Simulation summary

amorphous indium gallium zinc oxide with an atomic ratio of In:Ga:Zn = 1:1:4, O atom (bonded to 1 In, 1 Ga and 2 Zn at 1.87 to 2.52 Å), defect-free, melt-quenched sample 6 / LAK on r2SCAN geometries (remark: such values missed their lab check; a learned potential made the glass) / C_Q (e²qQ/h) of ¹⁷O 1.30 MHz
amorphous In-Ga mixed oxide with a molar In-to-Ga ratio of 1:1, O atom (bonded to 1 In and 2 Ga at 1.83 to 2.11 Å), defect-free, melt-quenched sample 6 / r2SCAN with semicore states (remark: such values missed their lab check; a learned potential made the glass) / C_Q (e²qQ/h) of ¹⁷O 5.38 MHz
amorphous indium gallium zinc oxide with an atomic ratio of In:Ga:Zn = 1:4:1, O atom (bonded to 2 Ga and 1 Zn; to 1 In, 2 Ga and 1 Zn without the defect; 1.88 Å from the defect) at interstitial H (charge +1; as a hydroxyl; nearest metals Ga at 2.4 Å, Ga at 2.4 Å, Ga at 2.8 Å, Zn at 2.9 Å and Ga at 3.0 Å) / HSE06 on r2SCAN geometries (remark: such values missed their lab check; a learned potential made the glass; the sign means little, as η is near 1) / C_Q (e²qQ/h) of ¹⁷O -4.20 MHz
amorphous indium gallium zinc oxide with an atomic ratio of In:Ga:Zn = 1:3:6, O atom (bonded to 3 Ga; 3.18 Å from the defect) at an O vacancy (charge +2; the missing O was bonded to 1 Ga and 2 Zn; nearest metals Zn at 1.8 Å, Ga at 2.4 Å, Zn at 2.5 Å, Zn at 2.7 Å and Ga at 2.8 Å) / HSE06 on r2SCAN geometries (remark: such values missed their lab check; a learned potential made the glass; includes a lasting rearrangement of the glass) / C_Q (e²qQ/h) of ¹⁷O 5.40 MHz
amorphous indium gallium zinc oxide with an atomic ratio of In:Ga:Zn = 1:1:2, O atom (bonded to 1 In, 1 Ga and 1 Zn; 2.98 Å from the defect) at an O vacancy with one H 2.1 Å away (charge -1; as H on metal; the missing O was bonded to 1 Ga and 3 Zn; the metals nearest to the vacant site are Ga at 1.5 Å, Zn at 1.7 Å, Zn at 1.8 Å, Zn at 2.0 Å and Zn at 3.3 Å) / r2SCAN (remark: such values missed their lab check; a learned potential made the glass; it may ionize in a larger cell; metals trap two of the electrons, and in HSE06 such forms are almost never as stable as charge +1) / C_Q (e²qQ/h) of ¹⁷O 4.49 MHz / quadrupolar asymmetry 0.39
amorphous In-Ga mixed oxide with a molar In-to-Ga ratio of 1:2, O atom (bonded to 1 In and 2 Ga; 3.04 Å from the defect) at an O vacancy (charge 0; the missing O was bonded to 2 In and 2 Ga; nearest metals In at 1.8 Å, Ga at 2.1 Å, Ga at 2.1 Å, In at 2.6 Å and Ga at 3.3 Å) / r2SCAN (remark: such values missed their lab check; a learned potential made the glass) / C_Q (e²qQ/h) of ¹⁷O 5.32 MHz / quadrupolar asymmetry 0.81
amorphous Ga2O3, O atom (bonded to 3 Ga; 3.61 Å from the defect) at an O vacancy holding one H (charge -1; as H on metal; the missing O was bonded to 3 Ga; nearest metals Ga at 1.6 Å, Ga at 1.9 Å, Ga at 2.1 Å, Ga at 3.2 Å and Ga at 3.4 Å) / r2SCAN (remark: such values missed their lab check; a learned potential made the glass; metals trap two of the electrons) / C_Q (e²qQ/h) of ¹⁷O 4.60 MHz / quadrupolar asymmetry 0.70
amorphous In-Ga-Zn oxide (In:Ga:Zn = 3:1:1), O atom (bonded to 3 In at 2.04 to 2.10 Å), defect-free, quenched sample 6 / LAK on r2SCAN geometries (remark: such values missed their lab check; a learned potential made the glass) / C_Q (e²qQ/h) of ¹⁷O 5.05 MHz
amorphous indium gallium zinc oxide with an atomic ratio of In:Ga:Zn = 2:3:1, O atom (bonded to 2 In and 2 Ga at 1.89 to 2.42 Å), defect-free, melt-quenched sample 5 / LAK on r2SCAN geometries (remark: such values missed their lab check; a learned potential made the glass) / C_Q (e²qQ/h) of ¹⁷O -3.48 MHz
amorphous Ga-Zn oxide (Ga:Zn = 1:2), O atom (bonded to 3 Ga at 1.87 to 1.91 Å), defect-free, quenched sample 3 / LAK on r2SCAN geometries (remark: such values missed their lab check; a learned potential made the glass) / C_Q (e²qQ/h) of ¹⁷O 5.38 MHz
amorphous In-Ga mixed oxide with a molar In-to-Ga ratio of 2:1, O atom (bonded to 2 In and 1 Ga; 2.77 Å from the defect) at interstitial H (charge -1; as H on metal; nearest metals In at 1.8 Å, In at 2.0 Å, In at 3.0 Å, In at 3.4 Å and Ga at 3.5 Å) / LAK on r2SCAN geometries (remark: such values missed their lab check; a learned potential made the glass; usually not the lowest form at this charge; includes a lasting rearrangement of the glass) / C_Q (e²qQ/h) of ¹⁷O 4.27 MHz
amorphous indium gallium zinc oxide with an atomic ratio of In:Ga:Zn = 10:1:1, O atom (bonded to 3 In; 2.61 Å from the defect) at an O vacancy with one H 2.5 Å away (charge -1; as H on metal; the missing O was bonded to 3 In and 1 Ga; the metals nearest to the vacant site are Ga at 1.6 Å, In at 2.1 Å, In at 2.2 Å, In at 2.4 Å and In at 3.6 Å) / LAK on r2SCAN geometries (remark: such values missed their lab check; a learned potential made the glass; the structure isn't a minimum in HSE06; metals trap two of the electrons, and in HSE06 such forms are almost never as stable as charge +1) / C_Q (e²qQ/h) of ¹⁷O 5.42 MHz
amorphous indium gallium zinc oxide with an atomic ratio of In:Ga:Zn = 2:1:1, O atom (bonded to 3 In and 1 Ga; 2.53 Å from the defect) at interstitial H (charge -1; as H on metal; nearest metals Ga at 1.6 Å, In at 2.6 Å, Ga at 2.7 Å, Zn at 2.7 Å and Ga at 2.8 Å) / r2SCAN (remark: such values missed their lab check; a learned potential made the glass; usually not the lowest form at this charge) / C_Q (e²qQ/h) of ¹⁷O 4.01 MHz / quadrupolar asymmetry 0.85
amorphous In-Ga-Zn oxide (In:Ga:Zn = 2:1:2), O atom (bonded to 1 In and 3 Zn at 1.96 to 2.10 Å), defect-free, quenched sample 6 / LAK on r2SCAN geometries (remark: such values missed their lab check; a learned potential made the glass) / C_Q (e²qQ/h) of ¹⁷O 2.61 MHz
amorphous indium gallium zinc oxide with an atomic ratio of In:Ga:Zn = 1:3:2, O atom (of a hydroxyl; neighbours Zn at 2.06 Å (which has 4 O), Ga at 2.07 Å (6 O), In at 2.50 Å (4 O); H at 0.971 Å; 0.97 Å from the defect) at interstitial H (charge -1; as a hydroxyl; nearest metals Ga at 2.4 Å, Zn at 2.5 Å, In at 2.6 Å, Zn at 2.8 Å and Zn at 2.8 Å) / HSE06 on r2SCAN geometries (remark: such values missed their lab check; a learned potential made the glass; metals trap two of the electrons, and in HSE06 such forms are almost never as stable as charge +1) / C_Q (e²qQ/h) of ¹⁷O -6.12 MHz / quadrupolar asymmetry 0.60
amorphous In-Ga-Zn oxide (In:Ga:Zn = 2:1:3), O atom (bonded to 2 In and 1 Ga at 1.83 to 2.16 Å), defect-free, quenched sample 5 / r2SCAN with semicore states (remark: such values missed their lab check; a learned potential made the glass) / C_Q (e²qQ/h) of ¹⁷O 3.85 MHz
amorphous indium gallium zinc oxide with an atomic ratio of In:Ga:Zn = 3:2:1, O atom (bonded to 2 In and 1 Ga at 1.86 to 2.13 Å), defect-free, melt-quenched sample 7 / r2SCAN with semicore states (remark: such values missed their lab check; a learned potential made the glass) / C_Q (e²qQ/h) of ¹⁷O 5.59 MHz
amorphous In-Ga oxide (In:Ga = 3:1), O atom (bonded to 2 In and 2 Ga; 2.79 Å from the defect) at an O vacancy with one H 3.6 Å away (charge -1; as H on metal; the missing O was bonded to 3 In and 1 Ga; the metals nearest to the vacant site are Ga at 1.3 Å, In at 1.7 Å, In at 2.6 Å, In at 2.6 Å and In at 3.7 Å) / HSE06 on r2SCAN geometries (remark: such values missed their lab check; a learned potential made the glass; metals trap two of the electrons, and in HSE06 such forms are almost never as stable as charge +1) / C_Q (e²qQ/h) of ¹⁷O -2.22 MHz
amorphous In-Ga mixed oxide with a molar In-to-Ga ratio of 1:5, O atom (bonded to 3 Ga; 3.70 Å from the defect) at interstitial H (charge -1; as a hydroxyl; nearest metals Ga at 2.3 Å, Ga at 2.5 Å, Ga at 2.6 Å, Ga at 2.7 Å and Ga at 2.7 Å) / r2SCAN (remark: such values missed their lab check; a learned potential made the glass; metals trap two of the electrons, and in HSE06 such forms are almost never as stable as charge +1; includes a lasting rearrangement of the glass) / C_Q (e²qQ/h) of ¹⁷O 6.44 MHz / quadrupolar asymmetry 0.32
amorphous Ga-Zn mixed oxide with a molar Ga-to-Zn ratio of 5:1, O atom (bonded to 2 Ga and 1 Zn; 2.79 Å from the defect) at an O vacancy holding one H (charge +1; as H on metal; the missing O was bonded to 3 Ga; nearest metals Ga at 1.6 Å, Ga at 1.9 Å, Ga at 3.0 Å, Ga at 3.2 Å and Ga at 3.6 Å) / r2SCAN (remark: such values missed their lab check; a learned potential made the glass; includes a lasting rearrangement of the glass) / C_Q (e²qQ/h) of ¹⁷O -6.12 MHz / quadrupolar asymmetry 0.49
underdense amorphous InGaZnO4 of density 5.53 g/cm³, O atom (bonded to 1 In, 1 Ga and 1 Zn; to 1 In, 1 Ga and 2 Zn without the defect; 3.26 Å from the defect) at an O vacancy (charge +2; the missing O was bonded to 1 In, 1 Ga and 2 Zn; nearest metals Zn at 1.5 Å, Ga at 2.3 Å, In at 2.4 Å, Ga at 3.2 Å and Zn at 3.3 Å) / HSE06 on r2SCAN geometries (remark: such values missed their lab check; a learned potential made the glass) / C_Q (e²qQ/h) of ¹⁷O 5.41 MHz
amorphous Ga-Zn mixed oxide with a molar Ga-to-Zn ratio of 1:1, O atom (bonded to 2 Ga and 2 Zn; 2.84 Å from the defect) at an O vacancy (charge 0; the missing O was bonded to 1 Ga and 2 Zn; nearest metals Ga at 1.5 Å, Zn at 1.6 Å, Zn at 1.8 Å, Zn at 2.9 Å and Zn at 3.8 Å) / LAK on r2SCAN geometries (remark: such values missed their lab check; a learned potential made the glass) / C_Q (e²qQ/h) of ¹⁷O 2.88 MHz
amorphous In-Zn oxide (In:Zn = 2:1), O atom (bonded to 3 In and 1 Zn at 2.06 to 2.40 Å), defect-free, quenched sample 4 / r2SCAN with semicore states (remark: such values missed their lab check; a learned potential made the glass) / C_Q (e²qQ/h) of ¹⁷O 2.89 MHz
amorphous In-Zn mixed oxide with a molar In-to-Zn ratio of 1:3, O atom (bonded to 1 In and 2 Zn; 1.86 Å from the defect) at an O vacancy holding two H (charge +2; as one H on metal and a hydroxyl; the missing O was bonded to 4 Zn; nearest metals Zn at 1.9 Å, Zn at 1.9 Å, Zn at 2.1 Å, Zn at 3.2 Å and Zn at 3.4 Å) / HSE06 on r2SCAN geometries (remark: such values missed their lab check; a learned potential made the glass) / C_Q (e²qQ/h) of ¹⁷O 4.46 MHz
amorphous indium gallium zinc oxide with an atomic ratio of In:Ga:Zn = 1:2:1, O atom (bonded to 2 In and 2 Ga; 3.71 Å from the defect) at interstitial H (charge -1; as H on metal; nearest metals Zn at 1.6 Å, Zn at 1.8 Å, Zn at 2.9 Å, In at 3.3 Å and Ga at 3.5 Å) / HSE06 on r2SCAN geometries (remark: such values missed their lab check; a learned potential made the glass; usually not the lowest form at this charge; includes a lasting rearrangement of the glass) / C_Q (e²qQ/h) of ¹⁷O 3.10 MHz
amorphous indium gallium zinc oxide with an atomic ratio of In:Ga:Zn = 5:1:6, O atom (bonded to 2 In and 2 Zn at 1.93 to 2.19 Å), defect-free, melt-quenched sample 6 / r2SCAN with semicore states (remark: such values missed their lab check; a learned potential made the glass) / C_Q (e²qQ/h) of ¹⁷O 1.52 MHz
amorphous indium gallium zinc oxide with an atomic ratio of In:Ga:Zn = 4:1:1, O atom (bonded to 4 In; 3.41 Å from the defect) at an O vacancy (charge 0; the missing O was bonded to 4 In; nearest metals In at 1.6 Å, In at 1.9 Å, In at 2.0 Å, In at 2.7 Å and In at 3.6 Å) / LAK on r2SCAN geometries (remark: such values missed their lab check; a learned potential made the glass) / C_Q (e²qQ/h) of ¹⁷O 3.37 MHz
amorphous In2O3, O atom (bonded to 3 In at 2.10 to 2.23 Å), defect-free, melt-quenched sample 7 / LAK on r2SCAN geometries (remark: such values missed their lab check; a learned potential made the glass) / C_Q (e²qQ/h) of ¹⁷O 4.63 MHz
amorphous In-Zn mixed oxide with a molar In-to-Zn ratio of 1:2, O atom (bonded to 3 In and 1 Zn; 3.40 Å from the defect) at an O vacancy with two H 4.3 Å away (charge 0; as two H on metals; the missing O was bonded to 4 In; the metals nearest to the vacant site are In at 2.2 Å, In at 2.7 Å, In at 2.7 Å, In at 2.9 Å and Zn at 3.0 Å) / LAK on r2SCAN geometries (remark: such values missed their lab check; a learned potential made the glass; includes a lasting rearrangement of the glass) / C_Q (e²qQ/h) of ¹⁷O 2.02 MHz
amorphous Ga-Zn mixed oxide with a molar Ga-to-Zn ratio of 2:1, O atom (bonded to 3 Ga; 3.08 Å from the defect) at an O vacancy (charge +2; the missing O was bonded to 2 Ga and 1 Zn; nearest metals Zn at 1.8 Å, Ga at 2.1 Å, Ga at 2.6 Å, Zn at 3.0 Å and Ga at 3.3 Å) / r2SCAN (remark: such values missed their lab check; a learned potential made the glass) / C_Q (e²qQ/h) of ¹⁷O 6.28 MHz / quadrupolar asymmetry 0.51